Computed values

LDA on r²SCAN+rVV10 geometries run on substrate-free ZrO2 film 6 cation layers thick, cut parallel to the (101) plane of the tetragonal P42/nmc crystal, indexed on a 3.6 × 3.6 × 5.2 Å cell, bare, doped with 1 Ge for Zr per 45 Å² cell, dopants in the second cation layer (remark: the same calculation in r2SCAN+rVV10 missed its lab check) finished: segregation energy from the film's middle (negative if favorable) = -0.053 eV per Ge